{"formula": "SrAg2Si2", "sg": "I4/mmm", "case": "on the lattice of SrAg2Zn2", "xc": "DFT-PBEsol", "intrinsic resistivity at 300 K [uOhm cm]": 13.8}
{"formula": "rhombohedral Zr2CO", "sg": "#166", "case": "-0.5% [0001] uniaxial strain", "xc": "DFT-PBEsol", "intrinsic resistivity at 300 K [uOhm cm]": 14.9}